Calculated properties

formula; symmetry; case; theory; remark; result
fluorinated (1̄11) surface of monoclinic ZrO₂ with 18.0 F atoms per nm²; -; "reaction ZrBr* + F* + SiBr4(g) → ZrBr2* + SiFBr3(g) at a top Zr atom (originally bonded to 6 F; already out on the surface, 6.4 Å from its lattice site), in a rebuilt form of the surface, 1.33 nm² cell"; RPBE//r2SCAN+rVV10; "not checked against measurements; the surface has many rebuilt forms, and lower ones may exist; the surface is metastable, as it has a lower form"; reaction energy of the ligand's uptake -0.07 eV
monoclinic hafnium oxide; P2₁/c; Lu–vacancy defect pair (LuHf–VO), on the O site with 3 Hf neighbours at a mean 2.08 Å, net spin 0 μB at charge +1 and 1 μB at charge 0, in a metastable form at charge 0; DFT-r2SCAN; "the host also self-traps holes; such values missed their lab check"; emission width at 0 K (hole capture at charge 0) 0.50 eV
the reaction Al(CH3)* → Al* + CH3* on Al/Rh-terminated RhAl(110) precovered with 5.9 P per nm²; -; 1.01 nm² cell; r2SCAN+rVV10//rev-vdW-DF2; "this method puts whole depositions too far uphill; the surface itself rearranges"; reaction energy (each species adsorbed separately) 0.10 eV
amorphous In-Ga mixed oxide with a molar In-to-Ga ratio of 1:2; -; "O atom (neighbours Ga at 1.94 Å (which has 5 O), In at 2.20 Å (6 O), In at 2.22 Å (5 O), In at 2.46 Å (5 O); 1.55 Å from the defect) at an O vacancy (charge 0; the missing O was bonded to 2 In and 1 Ga; nearest metals Ga at 1.6 Å, In at 1.7 Å, In at 2.7 Å, In at 2.9 Å and Ga at 3.4 Å)"; HSE06 on r2SCAN geometries; "such values missed their lab check; a learned potential made the glass"; "quadrupole coupling C_Q of ¹⁷O -2.30 MHz; field-gradient asymmetry η 0.22"
the reaction Mo(PhEt)2* → Mo(PhEt)* + PhEt* on Mo(110) precovered with 1.1 PhEt per nm²; -; 1.75 nm² cell, PhEt: ethylbenzene; optB88-vdW//rev-vdW-DF2; "the same calculation in rev-vdW-DF2 missed its lab check on clean surfaces' barriers; the clean surface's value is doubtful; only an estimate, as no saddle converged"; energy of the transition state less that on the clean surface, both relative to the gas 0.29 eV
reaction Al(iPr-amd)(C2H5)* → Al(iPr-amd)* + C2H5* on Al/Cu-terminated η2-CuAl(001) (axes b < c < a); -; iPr-amd: N,N'-diisopropylacetamidinate; optB88-vdW//rev-vdW-DF2; this method puts whole depositions too far uphill; reaction energy (each species adsorbed separately) 0.67 eV
amorphous Ga-Zn mixed oxide with a molar Ga-to-Zn ratio of 1:1; -; O atom (bonded to 1 Ga and 2 Zn at 1.83 to 1.93 Å), defect-free, quenched sample 7; DFT-r2SCAN; "such values missed their lab check; a learned potential made the glass"; "quadrupole coupling C_Q of ¹⁷O 5.99 MHz; field-gradient asymmetry η 0.52"
the aqueous oxidation of the Si-Si bond of Si(OH)-Si at a corner of a ten-atom cage cut from silicon and capped with H, as on a (111) face (a cluster model of silicon) by H2O2 with HF; -; 3 further explicit waters, etchant at 1 mol/L, its parts already together, multistep oxidation; ωB97M-V/C-PCM//B3LYP-D4; "this method missed its lab check; the change with temperature is unreliable"; log10 of the Eyring rate per bond in s⁻¹ (80 °C, 1 mol/L of preassociated etchant) -4.6
beta-Si3N4; P63/m; O on N's site next to a vacancy of N, on the N site with 3 Si neighbours at a mean 1.73 Å and the N site with 3 Si neighbours at a mean 1.74 Å, net spin 0 μB at charge 0 and 1 μB at charge -1, in a metastable form at charge 0; DFT-HSE06; "from an extrapolated curve; such barriers missed their lab check, and real ones can be far lower"; classical capture barrier from the configuration-coordinate curves (electron capture at charge 0) 0.44 eV
bare Si₀.₅Ge₀.₅(100) slab with surface dimers buckled in a p(2 × 2) pattern; -; "C atom (bonded to 3 F and C; one of 2 alike) of intact adsorbed hexafluoroacetylacetone (enol), coverage 0.82 per nm²"; r2SCAN ΔSCF on r2SCAN+rVV10 geometries; "not checked against measurements; one random arrangement of the alloy"; initial-state part of the C 1s shift (relative to C bonded to 3 F and C in gaseous Hhfac, a mean over 2 such atoms) -0.41 eV
cubic cobalt monosilicide (CoSi); P2₁3; free-standing 0.76 nm thick (111) film, 12 atomic layers, unlike faces with the top one Co-terminated and cut 0.71 Å above the next Si layer, with 3 O atoms/nm² adsorbed in an ordered layer on the top face; DFT-r2SCAN; "magnetic here, unlike the bulk, perhaps spuriously; functionals differ widely on its moments"; "largest atomic magnetic moment 1.04 μB; lowest atomic magnetic moment (negative if opposed to the largest) -0.39 μB; net sum of the atomic magnetic moments (per 25-atom cell) 8.57 μB"
interstitial Cu near the interface of amorphous HfO2 on amorphous In3GaZn2O8; -; 0.5 Å into the amorphous In3GaZn2O8 from interface 2, bonded to 4 O + 1 Zn at charge +3, bonded to 2 O + 1 Zn at charge +1, Fermi level at the VBM of amorphous In3GaZn2O8, against fcc Cu; DFT-HSE06; "one site in one model; includes a wider rearrangement of the stack; a hybrid's energy for a metal is a doubtful reference; not checked against measurements"; "formation energy (charge +2) -3.55 eV; formation energy (charge +1) -1.26 eV"